| formula | space group | case | functional | Seebeck coefficient at 600 K and a carrier concentration of 1e+18 cm⁻³ [uV/K] | Seebeck coefficient at 600 K and a carrier concentration of 1e+19 cm⁻³ [uV/K] | Seebeck coefficient at 600 K and a carrier concentration of 1e+20 cm⁻³ [uV/K] | Seebeck coefficient at 600 K and a carrier concentration of 1e+21 cm⁻³ [uV/K] |
|---|---|---|---|---|---|---|---|
| Na3POS3 (sodium trithiophosphate) | Cmc2_1 | conduction electrons | HSE06 with spin–orbit coupling | -532 | -336 | -162 | -75 |